Computed values

When CePdSb2 (P4/nmm) is calculated with r2SCAN, the largest spin moment within a sphere is 0.94 μB. We ran r2SCAN on Mg$_{2}$MnCo$_{5}$B$_{2}$ (No. 55) and found that its largest spin moment within a sphere is 3.33 μB, its mean spin splitting in the top 1 eV of filled states is 0.019 eV and its mean spin splitting in the bottom 1 eV of empty states is 0.039 eV. We ran r2SCAN on FeNi4Al5 (P4/mmm) and found that its largest spin moment within a sphere is 2.29 μB. When Na$_{2}$NiOsO$_{6}$ (No. 14) is calculated with r2SCAN+U, the largest spin moment within a sphere is 1.68 μB and the best other order less best altermagnet is -28 meV per magnetic atom.